Computed values

amorphous HfO2 with 6.7 OH per nm², tetrakis(dimethylamido)hafnium adsorbed on a full inhibitor layer of imidazole (bound by imidazole + OH* → C3H3N2* + H2O; 3.3 per nm²), 1.19 nm² cell, gas at 10 Pa
functional: transition-state theory on optB88-vdW//r2SCAN+rVV10
remark: not checked against measurements; one patch of a glass that a learned potential made; with estimated vibrations
lg θeq for molecular adsorption at 250 °C, with no reactions considered: -2.3

amorphous SiO2 with 4.1 OH per nm², dicarbonyl(methylcyclopentadienyl)(nitrosyl)molybdenum adsorbed on a full inhibitor layer of bis(dimethylamino)dimethylsilane (bound by SiMe2(NMe2)2 + H* → SiC4H12N* + C2H7N; 2.1 per nm²), 1.45 nm² cell, gas at 10 Pa
functional: transition-state theory on ωB97M-V//r2SCAN+rVV10
remark: not checked against measurements; one patch of a glass that a learned potential made; the slab has a lower form; with estimated vibrations
lg θeq for molecular adsorption at 250 °C, with no reactions considered: -6.7